Simulation summary

| compound | system | theory | remark | result |
|---|---|---|---|---|
| Mo(110)-(2×1)-O (θ = 1/2, 3-fold hollow sites) | surface O atom (bonded to H and 2 Mo; donating an H bond to O; 0.5 Å above the adsorbate-free surface's top heavy atom) beside reacted BuPO3H2 (split into C4H10O3P (on Mo) and H (on O)), θ = 0.55 nm⁻² | PBEsol ΔSCF on r2SCAN+rVV10 geometries | its lab check passed, but had no case like this; other products may be lower | O 1s core-level binding energy relative to EF (calibrated against one experimental peak) 531.18 eV |
| amorphous In-Ga-Zn oxide (In:Ga:Zn = 1:1:2) | Zn atom (bonded to 3 O and 1 H; to 4 O without the defect; 1.89 Å from the defect) at an O vacancy holding one H (charge +1; as H on metal; the missing O was bonded to 1 In, 1 Ga and 2 Zn; nearest metals Ga at 1.8 Å, Zn at 2.2 Å, In at 2.5 Å, Zn at 2.9 Å and Ga at 3.2 Å) | r2SCAN meta-GGA | not checked against measurements; a learned potential made the glass; without the cell's charged background, about 0.2 eV higher per unit of positive charge; with the core hole its sign may differ | Zn 1s binding energy shift without final-state effects, relative to the Zn average in the defect-free film 0.56 eV; initial-state zinc 1s core-electron binding energy minus that of the same atom without the defect 0.58 eV |
| isolated Mn atom on a single WS₂ layer | - | DFT (PBEsol) | the same calculation in r2SCAN+rVV10 missed its lab check on barriers; assumes that the spin changes freely along the path; functionals disagree on its spin | adatom migration barrier for hopping in the most favorable direction 0.587 eV |
| free-standing rutile (P42/mnm) TiO₂(100) slab with 6 cation layers | 2×2 cell, 1 × (3 O replaced by 2 N) on each face per 54 Å² cell | r2SCAN+rVV10 | not checked against measurements | mean N–cation bond distance, N with 3 cation neighbors, film interior 1.90 angstrom; average Bader charge of μ3-N in the interior of the film -1.38 e |